Simulation summary

When substitutional F_O in the a-HfO<sub>2</sub>-based stack between TiN(111) electrodes, O excess 5.2 nm⁻² (1.9 Å from the electrode's outer plane at interface 1, at a site bonded to 1 Hf + 3 Ti, 8.6×10¹³ per cm²) is calculated with r²SCAN (remark: one site in one model; the defect moves or rebonds away from this site; unstable Bader basins), the Bader electron transfer from the defect to the electrode is 0.17 and the Bader charge of the F atom is -0.84 e.